First-principles data

- Pb<sub>2</sub>CSn (Ama2), +1.5% biaxial strain in the (001) plane: r2SCAN meta-GGA lattice constant a 3.737 Å, lattice constant b 10.86 Å, lattice constant c 10.61 Å, density 8.414 g/cm³, mean distance to the nearest neighbour 2.228 Å, shortest distance from Sn to its first shell of neighbours 2.144 Å
- Hf<sub>2</sub>TeSe<sub>6</sub> (P-31m): r2SCAN+D3(BJ) hole mass (harmonic mean over directions) 0.533 m_e